Simulation summary

Formula  Symmetry  Theory  Bulk elastic modulus [GPa]
hexagonal Ta2VN3  P-62m  r2SCAN  316